zinc blende AlN co-doped with 8.33% Ca and 8.33% Hf on the cation sites, no applied stress, one SQS realization with cell contents Al₄₀Ca₄Hf₄N₄₈ by DFT (LDA) (remark: not checked against measurements) -> lattice parameter a 4.451 Å
rocksalt YS by DFT (PBEsol) -> lattice parameter a 5.460 Å [measured: a = 5.493 Å (NaCl type, 298 K)]
wurtzite ZnO with 4.17% Li and 4.17% Sc on the cation sublattice, no applied stress, one SQS realization with cell contents Zn₄₄Li₂Sc₂O₄₈ by hybrid DFT (HSE06) (remark: not checked against measurements) -> lattice parameter a 3.257 Å, c lattice parameter 5.209 Å
wurtzite AlN with 8.33% Yb on the cation sublattice, no applied stress, one SQS realization with cell contents Al₄₄Yb₄N₄₈ by DFT (PBEsol) (remark: not checked against measurements) -> lattice parameter a 3.168 Å, c lattice parameter 5.018 Å
polar orthorhombic (Pca21) HfO₂ with Ba on 6.25% of the cation sites and compensating vacancies on 3.12% of the O sites, no applied stress, one SQS realization with cell contents Hf₃₀Ba₂O₆₂ by hybrid DFT (HSE06) (remark: not checked against measurements) -> lattice parameter a 5.293 Å, b-axis lattice constant 5.038 Å, c lattice parameter 5.123 Å
Ruddlesden-Popper-type Sr₂TiO₄ with zirconium substituting for 1 of the titanium atoms in 4 formula units, unstressed P4/m phase, ideal Ruddlesden-Popper setting with a ≤ b by r²SCAN+rVV10 (remark: not checked against measurements) -> lattice parameter a 3.916 Å, b-axis length 3.916 Å, unit cell parameter c 12.703 Å, volume per f.u. 97.38 Å3, average bond angle at the anions bridging octahedra 171.3 deg
wurtzite AlN with 16.7% Ca and 16.7% Hf on the cation sublattice, (0001) film, in-plane biaxial strain +3%, a single quasi-random Al₃₂Ca₈Hf₈N₄₈ configuration by DFT (LDA) (remark: not checked against measurements) -> lattice parameter a 3.376 Å, c lattice parameter 4.891 Å
SrTiO₃–BaTiO₃ perovskite superlattice with (111) orientation, 3 and 1 cation planes in turn, stress-free, space group Cm, pseudocubic axes a ≤ b ≤ c by DFT (PBEsol) (remark: not checked against measurements; its symmetry isn't settled) -> lattice parameter a 3.916 Å, b-axis length 3.918 Å, unit cell parameter c 3.920 Å, volume per f.u. 60.15 Å3, average bond angle at the anions bridging octahedra 174.7 deg, maximum angular distortion of the unit cell from 90° 0.1 deg